Computed values

MgSiO3 post-perovskite (Cmcm), B substituting for Si, 1 in 12 by DFT-PBEsol → ΔE_sub 5.07 eV
Al2Ga2P3As (P3m1), neutral missing Al atom (next to 4 P), relative to the pure elements, supercell of 32 atoms by r2SCAN+D3(BJ) (remark: doubtful: it includes the strain energy of another functional's geometry) → defect formation enthalpy ΔHf 5.21 eV
Pd2TiHf3 (P4mm), neutral missing Pd atom (8-fold site), relative to the pure elements, supercell of 24 atoms by DFT-HSE06 (remark: doubtful: it includes the strain energy of another functional's geometry) → defect formation enthalpy ΔHf 2.67 eV
GaAuAg2F6(010) surface (C2/m), 17.1 Å thick film by WC → VBM depth below vacuum 6.43 eV